Computed values

Bi$_{4}$Ni$_{2}$O$_{9}$ in P2$_{1}$/c by r²SCAN -> K$_{0}$ 116 GPa
GaPSe$_{2}$S$_{2}$ in C2 by r²SCAN+rVV10 -> K$_{0}$ 28 GPa
Cd$_{7}$ZnTe$_{8}$ in F$\bar{4}$3m by r²SCAN+rVV10 -> K$_{0}$ 44 GPa
Mg$_{4}$Ti$_{3}$TaN$_{8}$ in R$\bar{3}$m by r²SCAN -> K$_{0}$ 221 GPa
Ti$_{2}$BS in P6$_{3}$/mmc by r²SCAN -> K$_{0}$ 161 GPa
RaNiO$_{3}$ in R$\bar{3}$m by r²SCAN+U -> K$_{0}$ 101 GPa
Cs$_{3}$Nb$_{3}$MoTe$_{8}$ in P6$_{3}$/mmc by r²SCAN+rVV10 -> K$_{0}$ 43 GPa
α1-Cr$_{2}$P$_{2}$O$_{7}$ by r²SCAN+U -> K$_{0}$ 98 GPa
Fe$_{5}$AlS$_{8}$ in R$\bar{3}$m by r²SCAN -> K$_{0}$ 84 GPa
LiMoOsIr in F$\bar{4}$3m by r²SCAN+rVV10 -> K$_{0}$ 268 GPa
PtPSCl in Pc by r²SCAN -> K$_{0}$ 30 GPa
Ag$_{2}$Zn$_{2}$GeSiTe$_{6}$ in P1 by r²SCAN -> K$_{0}$ 30 GPa
W2Si3O12 in Pbcn by r²SCAN -> K$_{0}$ 107 GPa
Li4NbO4 in I4/m by r²SCAN -> K$_{0}$ 81 GPa
Na$_{2}$In$_{2}$Bi$_{2}$Sb$_{5}$As in Pm by r²SCAN -> K$_{0}$ 21 GPa
Li$_{6}$La$_{3}$Bi$_{3}$Te$_{4}$O$_{24}$ in I4$_{1}$32 by r²SCAN -> K$_{0}$ 115 GPa